| crystal | space group | case | method | remark | result |
|---|---|---|---|---|---|
| Zr2Co2Sn | P4/mbm | [001] axis strained uniaxially by +1.5% | DFT (PBEsol) | - | volume 16.4 Å³/atom |
| Pt2NiAl3 | I-42d | - | DFT (PBEsol) | - | formation energy -0.62 eV/atom |
| K2CdZnF6 | Fm-3m | - | r2SCAN meta-GGA | - | calculated smallest direct gap 3.993 eV |
| ordered RuSi0.5Ge0.5 | P3m1 | - | r2SCAN+rVV10 | doubtful | density of states within about 0.4 eV of the Fermi level 0.194 states/eV per atom |